Calculated properties

formula	symmetry	case	method	remark	result	lab value
PdSi	P2_13	germanium at the silicon position (Ge_Si), 1 out of 16	DFT-r2SCAN	-	average DOS within approximately ±0.4 eV of the Fermi level 0.348 states/eV per atom	-
Sn3Ge7	Cm	-	DFT (LDA)	-	average DOS within approximately ±0.4 eV of the Fermi level 0.086 states/eV per atom	-
Pt	-	substitutional manganese (Mn_Pt), 1 out of 27	DFT-PBE	doubtful	average DOS within approximately ±0.4 eV of the Fermi level 1.362 states/eV per atom; spin polarisation near the Fermi level 4.58 %	-
NbTi3Si4	Pmmm	neutral silicon antisite on the titanium site (Si_Ti) (site 1 of 3), 32-atom supercell	DFT-PBEsol	-	average DOS within approximately ±0.4 eV of the Fermi level 0.572 states/eV per atom	-
Ti4Nb2C3N3	Pm	-	LAK	-	average DOS within approximately ±0.4 eV of the Fermi level 0.317 states/eV per atom	-
Ru2Ni	P-3m1	Ag substituting for Ni, 25% Ag	DFT-PBEsol	-	average DOS within approximately ±0.4 eV of the Fermi level 1.200 states/eV per atom	-
NbMoSe3Te	P3m1	neutral molybdenum antisite on the selenium site (Mo_Se) (site 2 of 3), +0.8% biaxial strain in the (0001) plane of the ordered structure, 24-atom supercell	DFT (LDA)	-	average DOS within approximately ±0.4 eV of the Fermi level 0.306 states/eV per atom	-
Co2FeAl	Fm-3m	neutral Al vacancy, 32-atom cell	DFT-PBEsol	doubtful: the average over energy may be far from the value at the Fermi level itself, and can even change the other way	average DOS within approximately ±0.4 eV of the Fermi level 0.487 states/eV per atom; spin polarisation near the Fermi level -8.61 %	-
TaIrO4	Pmn2_1	antimony at the tantalum position (Sb_Ta), 25% Sb substitution	r2SCAN+D3(BJ)	-	average DOS within approximately ±0.4 eV of the Fermi level 0.262 states/eV per atom	-
diamond-cubic Ge	Fd-3m	-	GFN1-xTB (tight binding)	-	average DOS within approximately ±0.4 eV of the Fermi level 0.061 states/eV per atom; G_Hill 33.08 GPa; Young's modulus (Voigt–Reuss–Hill average) 85.65 GPa; elastic stiffness constant C11 104.2 GPa; elastic stiffness constant C12 52.02 GPa; elastic stiffness constant C44 38.78 GPa	shear modulus = 56.4 GPa (treated as isotropic solid), Young's modulus = 132 GPa, C11 = 126 GPa (diamond structure, 298 K), C12 = 48.26 GPa (diamond, single crystal, 298 K, adiabatic), C44 = 67.1 GPa (diamond structure)
SnGe3	R3m	-	DFT-PBE	-	average DOS within approximately ±0.4 eV of the Fermi level 0.095 states/eV per atom	-
Sn3GeAsS2Cl	Pm	-	DFT (LDA)	-	average DOS within approximately ±0.4 eV of the Fermi level 0.114 states/eV per atom; mixing energy relative to Sn4AsS2Cl and Ge4AsS2Cl in the Pm structure -18.68 meV atom⁻¹	-
Hf2CN	P4/mmm	-	DFT-PBE	-	average DOS within approximately ±0.4 eV of the Fermi level 0.226 states/eV per atom; G_Hill 188.8 GPa; Young's modulus (Voigt–Reuss–Hill average) 452.8 GPa; mixing energy relative to HfN and HfC in the Fm-3m structure -66.97 meV atom⁻¹; Poisson's ratio (Hill) 0.199; vL (polycrystal) 6.201 km s⁻¹	-
ZrOsP	P-62m	Ta substituting for Zr, 11.1% Ta	DFT-PBEsol	-	average DOS within approximately ±0.4 eV of the Fermi level 0.435 states/eV per atom	-
Fe2B	I4/mcm	manganese at the iron position (Mn_Fe), 25% Mn substitution	DFT-PBEsol	-	average DOS within approximately ±0.4 eV of the Fermi level 0.969 states/eV per atom; spin polarisation near the Fermi level 9.90 %; maximum site-projected spin moment 1.591 Bohr magnetons	-
Ni2Zn2SbAs	P4mm	phosphorus at the arsenic position (P_As), 1 out of 4	DFT-r2SCAN	-	average DOS within approximately ±0.4 eV of the Fermi level 0.374 states/eV per atom	-
Ru3HgC	R-3m	-	DFT-PBE	doubtful	average DOS within approximately ±0.4 eV of the Fermi level 1.156 states/eV per atom; spin polarisation near the Fermi level -4.04 %	-
Nb2VN3	P-6m2	tantalum at the niobium position (Ta_Nb) (site 1 of 2), 25% Ta substitution	optB88-vdW	-	average DOS within approximately ±0.4 eV of the Fermi level 0.196 states/eV per atom	-
NbMoS4	P-6m2	neutral Nb-on-Mo antisite, 24-atom cell	DFT (LDA)	doubtful	average DOS within approximately ±0.4 eV of the Fermi level 0.486 states/eV per atom	-
rock salt LaSe	Fm-3m	neutral lanthanum vacancy (V_La), 32-atom supercell	DFT-r2SCAN	-	average DOS within approximately ±0.4 eV of the Fermi level 0.534 states/eV per atom	-
TaNb2Al9	Immm	neutral Nb vacancy, 36-atom cell	DFT-PBEsol	-	average DOS within approximately ±0.4 eV of the Fermi level 0.224 states/eV per atom	-
LaZn3Si2	P6/mmm	-	WC	-	average DOS within approximately ±0.4 eV of the Fermi level 0.447 states/eV per atom	-
Fe3Ge	Pm-3m	arsenic at the germanium position (As_Ge), 25% As substitution	DFT-PBEsol	-	average DOS within approximately ±0.4 eV of the Fermi level 0.949 states/eV per atom; spin polarisation near the Fermi level -43.48 %; total spin magnetic moment of the cell 25.37 Bohr magnetons; maximum site-projected spin moment 2.161 Bohr magnetons	-
AgCuAs2S2	Pmn21	-	PBE+D3	-	average DOS within approximately ±0.4 eV of the Fermi level 0.099 states/eV per atom	-